Calculated properties

We ran r²SCAN+U, with HSE06's ε∞ on Ba2MnTiO5 (Ima2, no. 46) and found that its highest vibration at Γ, with the longitudinal shift is 738 cm⁻¹ and its largest principal refractive index is 2.23.
When Sc2SiTe (R-3m, no. 166) (temperature: 300, mass of: Te, mass: 45.0) is calculated with Boltzmann equation in r²SCAN, with Te's mass set to 45 (remark: without scattering by electrons; metallic, and in good metals electrons carry most of the heat; the lattice part leaves out scattering by electrons, so may be too high), the lattice thermal conductivity along b at 300 K by the Boltzmann equation in r2SCAN, with one element's mass changed is 24.21 W/(m K) and the lattice thermal conductivity along c at 300 K by the Boltzmann equation in r2SCAN, with one element's mass changed is 23.21 W/(m K).